Simulation summary

compound; system; functional; remark; result
gas-phase abstraction pathway from IrCl3 + SiH3 to IrCl2 + SiH3Cl; -; PW6B95-D3(BJ)//ωB97X-D3(BJ); "the same calculation in ωB97M-V missed its lab check on transition metals' reaction enthalpies; strong spin-orbit coupling is left out"; molar reaction enthalpy Δ_rH at T = 298 K -210.6 kJ mol⁻¹
gas-phase reaction HfCpCl3 + Si(OCH3)(OSiH3)3 → Hf(OSi(OSiH3)3)Cl3 + cyclo[CH(CH3)CHCHCHCH]; "second reactant: a molecular model of a methoxy group; surface modeled: silica"; ωB97M-V//ωB97X-D3(BJ); not checked against measurements; "molar reaction enthalpy Δ_rH at T = 298 K -45.5 kJ mol⁻¹; reaction free energy ΔG at 100 °C and 1 bar -34.3 kJ mol⁻¹; reaction free energy ΔG at 200 °C and 1 bar -31.7 kJ mol⁻¹; reaction free energy ΔG at 300 °C and 1 bar -29.2 kJ mol⁻¹; reaction free energy ΔG at 400 °C and 1 bar -26.7 kJ mol⁻¹"